Q: What does LAK with a full core hole on r²SCAN geometries give for an O atom (neighbours Ga at 1.86 Å (which has 4 O), Ga at 1.87 Å (4 O), In at 2.18 Å (5 O)) in amorphous 1:4:1 indium-gallium-zinc oxide (defect-free, melt-quenched sample 3, broadened by 1 eV, energy scale aligned to the experimental peak of ZnO) (remark: not checked against measurements; a learned potential made the glass)?
A: The peak cross-section of the O K-edge absorption (1st of 3 peaks) is 1.08 Mb, the peak cross-section of the O K-edge absorption (2nd of 3 peaks) is 1.05 Mb and the peak cross-section of the O K-edge absorption (3rd of 3 peaks) is 0.41 Mb.

Q: What does r²SCAN with half a core hole give for an O atom (of a hydroxyl; neighbours Zn at 2.03 Å (which has 4 O), In at 2.22 Å (6 O), In at 2.41 Å (5 O); H at 0.980 Å; 0.98 Å from the defect) at interstitial H (charge +1; as a hydroxyl; nearest metals In at 2.4 Å, Zn at 2.4 Å, In at 2.7 Å, Zn at 2.7 Å and In at 2.7 Å) in a-InZnO (In:Zn = 1:1) (broadening = 1 eV, energy calibrated to expt. ZnO peak) (remark: not checked against measurements; a learned potential made the glass)?
A: The peak cross-section of the O K-edge absorption (1st of 2 peaks) is 0.97 Mb and the peak cross-section of the O K-edge absorption (2nd of 2 peaks) is 1.08 Mb.

Q: What does r²SCAN with a full core hole give for an O atom (neighbours Zn at 1.92 Å (which has 4 O), In at 2.04 Å (5 O), In at 2.06 Å (6 O)) in amorphous 2:1:3 indium-gallium-zinc oxide (defect-free, melt-quenched sample 1, broadened by 1 eV, energy scale aligned to the experimental peak of ZnO) (remark: not checked against measurements; a learned potential made the glass)?
A: The peak cross-section of the O K-edge absorption (1st of 3 peaks) is 0.66 Mb, the peak cross-section of the O K-edge absorption (2nd of 3 peaks) is 0.65 Mb and the peak cross-section of the O K-edge absorption (3rd of 3 peaks) is 0.95 Mb.

Task: estimate the r²SCAN with half a core hole result for an O atom (neighbours Ga at 1.88 Å (which has 5 O), Zn at 1.90 Å (4 O), In at 2.27 Å (5 O), Zn at 2.28 Å (5 O)) in amorphous In-Ga-Zn oxide (In:Ga:Zn = 2:3:1) (defect-free, quenched sample 1, 1 eV broadening, energy scale calibrated to ZnO's measured peak) (remark: not checked against measurements; a learned potential made the glass).
Answer: peak cross-section of the O K-edge absorption (1st of 3 peaks) 1.21 Mb, peak cross-section of the O K-edge absorption (2nd of 3 peaks) 0.78 Mb and peak cross-section of the O K-edge absorption (3rd of 3 peaks) 0.74 Mb

Q: What does r²SCAN with half a core hole give for an O atom (neighbours Zn at 2.06 Å (which has 4 O), In at 2.17 Å (5 O), In at 2.22 Å (6 O), In at 2.33 Å (5 O); 2.49 Å from the defect) at an O vacancy (charge 0; the missing O was bonded to 3 In and 1 Zn; nearest metals In at 2.1 Å, Zn at 2.1 Å, In at 2.1 Å, In at 2.4 Å and In at 3.8 Å) in a-InZnO (In:Zn = 5:1) (broadening = 1 eV, energy calibrated to expt. ZnO peak) (remark: not checked against measurements; a learned potential made the glass; it may ionize in a larger cell)?
A: The peak cross-section of the O K-edge absorption (1st of 2 peaks) is 1.24 Mb and the peak cross-section of the O K-edge absorption (2nd of 2 peaks) is 0.90 Mb.

Q: What does r²SCAN with a full core hole give for an O atom (neighbours Ga at 1.88 Å (which has 4 O), Ga at 1.89 Å (4 O), Zn at 1.92 Å (4 O)) in a-GaZnO (Ga:Zn = 1:1) (defect-free, melt-quenched sample 6, broadened by 1 eV, energy scale aligned to the experimental peak of ZnO) (remark: not checked against measurements; a learned potential made the glass)?
A: The peak cross-section of the O K-edge absorption (1st of 3 peaks) is 1.22 Mb, the peak cross-section of the O K-edge absorption (2nd of 3 peaks) is 1.00 Mb and the peak cross-section of the O K-edge absorption (3rd of 3 peaks) is 0.61 Mb.

Q: What does LAK with a full core hole on r²SCAN geometries give for an O atom (neighbours Ga at 2.00 Å (which has 5 O), In at 2.03 Å (5 O), In at 2.22 Å (6 O); 2.71 Å from the defect) at an O vacancy (charge 0; the missing O was bonded to 2 In and 1 Ga; nearest metals In at 1.7 Å, Ga at 1.9 Å, In at 2.4 Å, In at 3.4 Å and In at 3.4 Å) in a-InGaO (In:Ga = 2:1) (broadening = 1 eV, energy calibrated to expt. ZnO peak) (remark: not checked against measurements; a learned potential made the glass; it may ionize in a larger cell)?
A: The peak cross-section of the O K-edge absorption (1st of 3 peaks) is 0.74 Mb, the peak cross-section of the O K-edge absorption (2nd of 3 peaks) is 0.95 Mb and the peak cross-section of the O K-edge absorption (3rd of 3 peaks) is 0.29 Mb.

Task: estimate the r²SCAN with a full core hole result for an O atom (neighbours Ga at 1.86 Å (which has 4 O), Ga at 1.87 Å (4 O), Ga at 1.91 Å (4 O)) in a-GaZnO (Ga:Zn = 2:1) (defect-free, melt-quenched sample 7, broadened by 1 eV, energy scale aligned to the experimental peak of ZnO) (remark: not checked against measurements; a learned potential made the glass).
Answer: peak cross-section of the O K-edge absorption (1st of 2 peaks) 1.26 Mb and peak cross-section of the O K-edge absorption (2nd of 2 peaks) 0.56 Mb

Q: What does r²SCAN with half a core hole give for an O atom (neighbours Zn at 1.93 Å (which has 4 O), Zn at 1.97 Å (4 O), Zn at 2.02 Å (4 O), Ga at 2.07 Å (5 O)) in a-GaZnO (Ga:Zn = 1:2) (defect-free, melt-quenched sample 7, broadened by 1 eV, energy scale aligned to the experimental peak of ZnO) (remark: not checked against measurements; a learned potential made the glass)?
A: The peak cross-section of the O K-edge absorption (1st of 3 peaks) is 1.13 Mb, the peak cross-section of the O K-edge absorption (2nd of 3 peaks) is 1.07 Mb and the peak cross-section of the O K-edge absorption (3rd of 3 peaks) is 0.82 Mb.

Task: estimate the r²SCAN with half a core hole result for an O atom (of a hydroxyl; neighbours Zn at 1.99 Å (which has 4 O), Zn at 2.00 Å (4 O), Zn at 2.15 Å (4 O); H at 0.987 Å; 0.99 Å from the defect) at interstitial H (charge +1; as a hydroxyl; nearest metals Zn at 2.3 Å, Zn at 2.5 Å, Zn at 2.5 Å, In at 2.6 Å and Zn at 2.7 Å) in a-InZnO (In:Zn = 1:2) (broadening = 1 eV, energy calibrated to expt. ZnO peak) (remark: not checked against measurements; a learned potential made the glass).
Answer: peak cross-section of the O K-edge absorption (1st of 3 peaks) 0.82 Mb, peak cross-section of the O K-edge absorption (2nd of 3 peaks) 1.20 Mb and peak cross-section of the O K-edge absorption (3rd of 3 peaks) 0.60 Mb

Q: What does LAK with a full core hole on r²SCAN geometries give for an O atom (of a hydroxyl; neighbours Zn at 1.94 Å (which has 4 O), Zn at 2.05 Å (4 O), Zn at 2.07 Å (4 O); H at 1.003 Å; 1.0 Å from the defect) at interstitial H (charge +1; as a hydroxyl; nearest metals Zn at 2.4 Å, Zn at 2.4 Å, Zn at 2.6 Å, Zn at 2.8 Å and Zn at 2.8 Å) in amorphous Ga-Zn oxide (Ga:Zn = 1:5) (1 eV broadening, energy scale calibrated to ZnO's measured peak) (remark: not checked against measurements; a learned potential made the glass; includes a lasting rearrangement of the glass)?
A: The peak cross-section of the O K-edge absorption (the only peak) is 1.64 Mb.

Task: estimate the LAK with a full core hole on r²SCAN geometries result for an O atom (neighbours Zn at 1.90 Å (which has 4 O), Zn at 1.95 Å (4 O), In at 2.09 Å (5 O), Zn at 2.09 Å (5 O); 3.29 Å from the defect) at an O vacancy (charge 0; the missing O was bonded to 1 In, 1 Ga and 1 Zn; nearest metals Ga at 1.6 Å, In at 2.4 Å, Zn at 2.5 Å, Zn at 2.8 Å and In at 3.0 Å) in amorphous InGaZnO4 (cooled at 270 K/ps) (1 eV broadening, energy scale calibrated to ZnO's measured peak) (remark: not checked against measurements; a learned potential made the glass; it may ionize in a larger cell).
Answer: peak cross-section of the O K-edge absorption (1st of 4 peaks) 0.75 Mb, peak cross-section of the O K-edge absorption (2nd of 4 peaks) 0.70 Mb, peak cross-section of the O K-edge absorption (3rd of 4 peaks) 0.92 Mb and peak cross-section of the O K-edge absorption (4th of 4 peaks) 0.48 Mb